Calculated properties

DFT (r2SCAN) run on hexagonal HfB2 (P6/mmm), AlB2 prototype, fully relaxed shear in the (0001)[2-1-10] slip system finished: strain energy (at 21% shear strain) = 317.1 meV/atom, strain energy (at 24.5% shear strain) = 409.6 meV/atom, strain energy (at 28% shear strain) = 504.4 meV/atom, strain energy (at 31.5% shear strain) = 598.2 meV/atom, strain energy (at 35% shear strain) = 688.9 meV/atom
DFT (r2SCAN) run on Si (Fd-3m), ordered alloy with Se on 1 of 16 Si sites, cell formula Si15Se, SG R3m, charge 0, tensile axis [111], other σ_ij = 0 (remark: the cell distorts with no load, and only one orientation of that was followed; a metastable form, as the cell has a lower one with no load) finished: strain energy (at 1% tensile strain) = 1.0 meV/atom, strain energy (at 2.5% tensile strain) = 6.1 meV/atom, strain energy (at 5% tensile strain) = 23.6 meV/atom, strain energy (at 7.5% tensile strain) = 51.6 meV/atom, strain energy (at 10% tensile strain) = 88.4 meV/atom, strain energy (at 12.5% tensile strain) = 132.2 meV/atom
DFT (r2SCAN) run on tetragonal TiO2 (P42/mnm), rutile structure, shear on the (110) plane in the [001] direction, remaining stresses relaxed to zero finished: strain energy (at 1.4% shear strain) = 0.8 meV/atom
DFT (r2SCAN) run on cubic BaF2 (Fm-3m), C1 fluorite lattice, fully relaxed shear along [11-2] on the (111) plane finished: strain energy (at 1.4% shear strain) = 0.3 meV/atom, strain energy (at 3.5% shear strain) = 1.9 meV/atom, strain energy (at 7% shear strain) = 7.7 meV/atom, strain energy (at 10.5% shear strain) = 17.3 meV/atom, strain energy (at 14% shear strain) = 30.8 meV/atom, strain energy (at 17.5% shear strain) = 48.3 meV/atom
DFT (r2SCAN) run on tetragonal TiAl (P4/mmm), L1_0 structure, equibiaxial tension in the (110) plane, stress-free along the normal finished: strain energy (at 0.8% biaxial strain) = 1.5 meV/atom, strain energy (at 2% biaxial strain) = 9.2 meV/atom, strain energy (at 4% biaxial strain) = 35.8 meV/atom
DFT (r2SCAN) run on cubic CdTe (F-43m), isotropic in-plane tensile strain, (110) orientation, out-of-plane lattice spacing optimized finished: strain energy (at 0.8% biaxial strain) = 0.9 meV/atom, strain energy (at 2% biaxial strain) = 5.7 meV/atom, strain energy (at 4% biaxial strain) = 22.8 meV/atom, strain energy (at 6% biaxial strain) = 50.7 meV/atom, strain energy (at 8% biaxial strain) = 88.4 meV/atom, strain energy (at 10% biaxial strain) = 134.5 meV/atom
DFT-PBEsol run on cubic CoFe (Pm-3m), (112)[-1-11] shear loading, all other σ_ij = 0 finished: strain energy (at 19.2% shear strain) = 60.1 meV/atom, strain energy (at 21% shear strain) = 67.4 meV/atom
DFT (r2SCAN) run on cubic PtAl2 (Fm-3m), fluorite-type, strain applied normal to the (110) planes, in-plane lattice constrained finished: strain energy (at 1.2% tensile strain) = 1.6 meV/atom, strain energy (at 3% tensile strain) = 9.8 meV/atom, strain energy (at 6% tensile strain) = 38.0 meV/atom, strain energy (at 9% tensile strain) = 82.7 meV/atom, strain energy (at 12% tensile strain) = 141.3 meV/atom, strain energy (at 15% tensile strain) = 210.8 meV/atom
DFT (r2SCAN) run on NbN (Fm-3m), in biaxial tension in (110), equal strains in the plane, free along its normal (remark: in r2SCAN the structure is unstable, or nearly so, even before it's strained) finished: strain energy (at 8% biaxial strain) = 174.7 meV/atom, strain energy (at 10% biaxial strain) = 248.3 meV/atom, strain energy (at 12% biaxial strain) = 334.8 meV/atom, strain energy (at 14% biaxial strain) = 436.2 meV/atom, strain energy (at 16% biaxial strain) = 552.9 meV/atom, strain energy (at 18% biaxial strain) = 683.4 meV/atom
DFT (r2SCAN) run on Cu (Fm-3m), ordered alloy with Ni on 1 of 16 Cu sites, neutral Cu15Ni cell of space group Im-3m, uniaxial tension along [110], other stress components relaxed finished: strain energy (at 1% tensile strain) = 0.5 meV/atom, strain energy (at 2.5% tensile strain) = 3.1 meV/atom, strain energy (at 5% tensile strain) = 10.6 meV/atom, strain energy (at 6.2% tensile strain) = 15.2 meV/atom, strain energy (at 7.5% tensile strain) = 20.0 meV/atom, strain energy (at 8.8% tensile strain) = 24.8 meV/atom